Crystal & Space group & Case & Method & Remark & Substitution energy E$_{sub}$ [eV] \\
\hline
In2 Mg1 O4 & Imma, #74 & Ag-on-Mg substitution (Ag$_{\mathrm{Mg}}$), site fraction 1/4 & HSE06 & doubtful: it includes the strain energy of another functional's geometry & 6.6 \\